Calculated properties

r2SCAN meta-GGA run on tetragonal Fe3 Ni7 Pt2 (#123), Mn on the Ni site (next to 4 Fe and 8 Ni), 1 in 28 finished: substitution energy = -0.09 eV
r2SCAN+rVV10 run on trigonal As2 Ge2 Te5 (#164), Ag on the Te site (next to 3 As), 1 in 20 finished: substitution energy = 1.04 eV
rev-vdW-DF2 run on trigonal Hf1 Nb1 Te4 (#164), Ta on the Nb site, 1 in 4 (remark: doubtful: it includes the strain energy of another functional's geometry) finished: substitution energy = 0.33 eV
HSE06 hybrid DFT run on AlB2-type hafnium diboride (#191), Na on the Hf site, 1 in 8 finished: substitution energy = 4.90 eV
r2SCAN meta-GGA run on trigonal Cd1 Hg2 Te3 (#156), Ga on the Hg site (site 3 of 4), 1 in 12 (remark: doubtful) finished: substitution energy = 0.03 eV
DFT (PBEsol) run on monoclinic iron(III) titanate (Fe₂TiO₅) (#15), Ni on the Fe site, 1 in 8 finished: substitution energy = 1.46 eV
DFT (PBEsol) run on tetragonal Ag1 Ga1 Pt2 (#123), Al on the Ga site, 1 in 8 finished: substitution energy = -0.99 eV
MACE-MPA-0 (machine-learned potential) run on rhombohedral Ga4 Ir1 Rh2 Sr1 (#166), Na on the Sr site, 1 in 4 finished: substitution energy = 1.36 eV
r2SCAN meta-GGA run on tetragonal In1 Sb3 Sn2 (#139), S on the Sb site (next to 1 In and 5 Sn), 1 in 15 finished: substitution energy = -0.66 eV
SCAN+rVV10 run on tetragonal N1 Nb1 O2 Sr1 (#99), Si on the N site, 1 in 8 (remark: doubtful: it includes the strain energy of another functional's geometry) finished: substitution energy = 5.99 eV
PET-OMat-S (machine-learned potential) run on tetragonal Ga3 Hf1 Rh4 (#123), Si on the Ga site (site 2 of 3), 1 in 12 finished: substitution energy = 0.19 eV
DFT (PBEsol) run on tetragonal Cd2 Ga1 Li1 Se4 (#82), Pb on the Li site, 1 in 4 finished: substitution energy = 3.03 eV
HSE06+D3(BJ) run on 2H-tantalum(IV) sulfide, Mo on the Ta site, 1 in 8 (remark: doubtful: it includes the strain energy of another functional's geometry) finished: substitution energy = 0.66 eV
DFT-LDA run on monoclinic Ag2 Au2 Mg3 (#12), Ca on the Mg site (next to 2 Ag, 6 Au and 6 Mg), 1 in 12 (remark: doubtful: it includes the strain energy of another functional's geometry) finished: substitution energy = 0.24 eV
r2SCAN meta-GGA run on La2Cu2O5 (Cm), F substituting for O (5-fold site), 1 in 20 (remark: doubtful: the cells may be in different spin or electronic states, so their differences needn't come from the stated change) finished: substitution energy = -1.75 eV
r2SCAN+rVV10+SOC run on tetragonal Ir1 Pd3 Sc4 (#123), Ag on the Pd site (14-fold site), 1 in 12 (remark: doubtful: it includes the strain energy of another functional's geometry) finished: substitution energy = 1.42 eV
r2SCAN meta-GGA run on trigonal Ir1 Sn1 (#164), Fe on the Sn site, 1 in 18 (remark: doubtful) finished: substitution energy = 1.87 eV
HSE06 hybrid DFT run on rhombohedral barium bismuth oxide, Zr on the Ba site, 1 in 8 (remark: doubtful: it includes the strain energy of another functional's geometry) finished: substitution energy = -1.32 eV
r2SCAN+D3(BJ) run on triclinic Mo4 Se10 Ta1 (#1), vanadium on the Mo site (site 3 of 4), 1 in 8 (remark: doubtful: it includes the strain energy of another functional's geometry) finished: substitution energy = -0.19 eV
DFT (PBEsol) run on hexagonal Ge3 Ni5 (#193), Al on the Ge site, 1 in 12 finished: substitution energy = -0.58 eV
DFT (PBEsol) run on tetragonal Au1 Ir2 Ti2 (#127), Pt on the Ir site, 1 in 12 finished: substitution energy = -0.39 eV
r2SCAN+rVV10 run on hexagonal C2 Ge1 Nb4 Sb1 (#187), Al on the Ge site, 1 in 4 finished: substitution energy = 0.59 eV
MACE-MPA-0 (machine-learned potential) run on triclinic Cd6 S5 Se1 (#1), Cl on the S site (site 2 of 3), 1 in 15 finished: substitution energy = -0.24 eV
r2SCAN meta-GGA run on rhombohedral K1 Rh1 Te2 (#166), Pb on the Rh site, 1 in 7 finished: substitution energy = 0.88 eV
rVV10 run on tetragonal Ba1 Ge1 Si1 Zn2 (#107), Sr on the Ba site, 1 in 5 finished: substitution energy = 0.18 eV
r2SCAN meta-GGA run on orthorhombic lanthanum copper oxide, F on the O site (6-fold site), 1 in 16 finished: substitution energy = -0.68 eV
optPBE-vdW run on palmierite-type Ba₃Nb₂O₈, Ir on the Nb site, 1 in 4 finished: substitution energy = 9.22 eV
r2SCAN+D3(BJ) run on orthorhombic As1 Ca1 N1 Sr2 (#74), C on the As site, 1 in 6 finished: substitution energy = 5.99 eV
DFT (PBEsol) run on rhombohedral perovskite potassium niobium oxide, Se on the O site, 1 in 21 finished: substitution energy = 4.84 eV
HSE06 hybrid DFT run on monoclinic Al5 As4 Sb1 (#8), Ge on the As site (site 2 of 2), 1 in 12 (remark: doubtful: it includes the strain energy of another functional's geometry) finished: substitution energy = 2.30 eV
PET-OMat-S (machine-learned potential) run on BaGa4O7 (Pmn21), Zn substituting for Ga (site 2 of 2), 1 in 16 finished: substitution energy = 2.13 eV
PET-MAD-S 1.6 (machine-learned potential) run on BaPt4Ge12 (Im-3), Al substituting for Pt, 1 in 8 finished: substitution energy = 1.70 eV